At the GGA-PBE level, hcp elemental magnesium in P6<sub>3</sub>/mmc shows a density of states within about 0.2 eV of the Fermi level of 0.434 states/eV per atom, a Drude plasma energy (mean over directions) of 7.785 eV, a Drude plasma energy (in the basal plane) of 7.605 eV, a Drude plasma energy (along c) of 8.132 eV, a resistivity times mean free path, ρλ (mean over directions) of 9.343 10⁻¹⁶ Ω m² and a resistivity times mean free path, ρλ (in the basal plane) of 9.627 10⁻¹⁶ Ω m².
At the GGA-PBEsol level, TaNbC2 in P4/mmm shows a density of states within about 0.2 eV of the Fermi level of 0.332 states/eV per atom and a mean Fermi velocity of 8.660 10⁵ m/s.
According to GGA-PBEsol, TaAl in Pm-3m has a density of states within about 0.2 eV of the Fermi level of 0.933 states/eV per atom, a mean Fermi velocity of 4.526 10⁵ m/s and an energy relative to the CuPt type structure of 153.4 meV/atom.
At the GGA-PBEsol level, Co<sub>3</sub>Cu<sub>3</sub>Sn<sub>2</sub> in Pmm2 (uniaxial strain ∥ [100]: -2.4%) shows a density of states within about 0.2 eV of the Fermi level of 0.845 states/eV per atom, a spin polarisation near the Fermi level of -37.98 %, a largest spin moment on one atom of 0.940 μB, an energy relative to the unstrained cell of 4.387 meV/atom and a uniaxial stress, positive in tension of -4.657 GPa.
According to GGA-PBEsol, Hg2PBr in R3m (on the lattice of Hg2PCl) has a density of states within about 0.2 eV of the Fermi level of 0.129 states/eV per atom.
According to LDA, NaCl-type indium monoantimonide has a density of states within about 0.2 eV of the Fermi level of 0.612 states/eV per atom, a mean Fermi velocity of 10.03 10⁵ m/s, a shear modulus (Hill average) of 19.60 GPa, a Young's modulus (Hill average) of 53.23 GPa, an elastic constant C11 of 135.5 GPa and an elastic constant C12 of 25.71 GPa. In the lab, InSb (zincblende, F-43m) shows a shear modulus of 24.2 GPa (isotropic polycrystal average) and a Young's modulus of 61.9 GPa (isotropic polycrystal average).
At the r²SCAN level, In<sub>2</sub>NSb in Cm (-3.6% strain along [100], no Poisson relaxation) shows a density of states within about 0.2 eV of the Fermi level of 0.135 states/eV per atom.
According to GGA-PBE, Pt<sub>2</sub>GeSi in P2<sub>1</sub>/m has a density of states within about 0.2 eV of the Fermi level of 0.250 states/eV per atom.
According to LDA, TaMoSe4 in P-6m2 has a density of states within about 0.2 eV of the Fermi level of 0.445 states/eV per atom.
According to WC, RuIr in R-3m has a density of states within about 0.2 eV of the Fermi level of 0.888 states/eV per atom and a mean Fermi velocity of 7.202 10⁵ m/s.
At the GGA-PBE level, WTaSb2 in P-6m2 shows a density of states within about 0.2 eV of the Fermi level of 0.691 states/eV per atom and a mean Fermi velocity of 3.510 10⁵ m/s.
At the GGA-PBE level, In2GaAlSe6 in R3 (remark: doubtful) shows a density of states within about 0.2 eV of the Fermi level of 0.018 states/eV per atom.
At the GGA-PBEsol level, Zr2NSe in P4/mmm (on the lattice of Zr2NS) shows a density of states within about 0.2 eV of the Fermi level of 0.536 states/eV per atom and a mean Fermi velocity of 7.734 10⁵ m/s.
According to GGA-PBEsol, AgPt<sub>3</sub>Au<sub>2</sub> in C2 (under biaxial strain of -0.8% in the (001) plane) has a density of states within about 0.2 eV of the Fermi level of 0.736 states/eV per atom, an energy relative to the unstrained cell of 1.924 meV/atom and a mean in-plane stress, positive in tension of -2.428 GPa.
At the GGA-PBE level, NiCoAl<sub>2</sub> in P4/mmm (same cell size and shape as RhCoAl<sub>2</sub>) shows a density of states within about 0.2 eV of the Fermi level of 0.463 states/eV per atom, a mean Fermi velocity of 4.958 10⁵ m/s, a spin polarisation near the Fermi level of 17.74 % and a largest spin moment on one atom of 0.575 μB.
According to r²SCAN, PbO (plumbous oxide) in P4<sub>2</sub>/mmc (remark: doubtful) has a density of states within about 0.2 eV of the Fermi level of 0.342 states/eV per atom and a mean Fermi velocity of 2.585 10⁵ m/s.